Computed values

- HgCd3Te4 (space group No. 115): HSE06+SOC undoped Seebeck coefficient at 600 K -498 μV K⁻¹, undoped Seebeck coefficient at 900 K -330 μV K⁻¹
- 1T-PtSe2 (space group P-3m1): r2SCAN+SOC (remark: The undoped crystal's own electrons and holes change the coefficient by 10 μV/K or more up to 10²⁰ per cm³ at 300 K, up to 10²⁰ at 600 K and up to 10²¹ at 900 K, and the second set's often at heavier doping and lower temperature too. Those values, of which some even have their sign reversed, hang on the overlap, and on giving electrons and holes the same relaxation time. r2SCAN can close a real gap. HSE06 gives these bands no gap) S_a (undoped, 300 K) -64 μV K⁻¹, S_a (undoped, 600 K) -88 μV K⁻¹, S_a (undoped, 900 K) -80 μV K⁻¹, c-axis Seebeck coefficient α_c (undoped, T = 300 K) -45 μV K⁻¹, c-axis Seebeck coefficient α_c (undoped, T = 600 K) -75 μV K⁻¹, c-axis Seebeck coefficient α_c (undoped, T = 900 K) -82 μV K⁻¹
- Hf2Pt2GaSb (space group No. 122): r2SCAN+SOC (remark: The undoped crystal's own electrons and holes change the coefficient by 10 μV/K or more up to 10¹⁸ per cm³ at 900 K, and the second set's often at heavier doping and lower temperature too. Those values hang on the gap, and on giving electrons and holes the same relaxation time. HSE06 gives these bands a gap of 1.20 eV) undoped Seebeck coefficient at 600 K 34 μV K⁻¹, undoped Seebeck coefficient at 900 K -10 μV K⁻¹
- Rh3InSnSe2 (space group R-3m): HSE06+SOC S_a (undoped, 300 K) -16 μV K⁻¹, S_a (undoped, 600 K) -22 μV K⁻¹, S_a (undoped, 900 K) -18 μV K⁻¹, c-axis Seebeck coefficient α_c (undoped, T = 300 K) -26 μV K⁻¹, c-axis Seebeck coefficient α_c (undoped, T = 600 K) -34 μV K⁻¹, c-axis Seebeck coefficient α_c (undoped, T = 900 K) -24 μV K⁻¹
- Ba8As5F (space group No. 82): HSE06+SOC S_a (undoped, 900 K) -124 μV K⁻¹, c-axis Seebeck coefficient α_c (undoped, T = 900 K) -596 μV K⁻¹
- Cu2CdSiTe2Se2 (space group Fmm2): r2SCAN+SOC (remark: The undoped crystal's own electrons and holes change the coefficient by 10 μV/K or more up to 10¹⁸ per cm³ at 600 K and up to 10¹⁹ at 900 K, and the second set's often at heavier doping and lower temperature too. Those values, of which some even have their sign reversed, hang on the gap, and on giving electrons and holes the same relaxation time. r2SCAN usually makes a gap too narrow. HSE06 gives these bands a gap of 1.08 eV) c-axis Seebeck coefficient α_c (undoped, T = 300 K) -580 μV K⁻¹, c-axis Seebeck coefficient α_c (undoped, T = 600 K) -293 μV K⁻¹, c-axis Seebeck coefficient α_c (undoped, T = 900 K) -216 μV K⁻¹
- stannite-type Cu2ZnSiSe4: HSE06+SOC undoped Seebeck coefficient at 900 K -532 μV K⁻¹
- chalcopyrite CuGaSe2 (space group I-42d): HSE06+SOC S_a (undoped, 900 K) -495 μV K⁻¹, c-axis Seebeck coefficient α_c (undoped, T = 900 K) -480 μV K⁻¹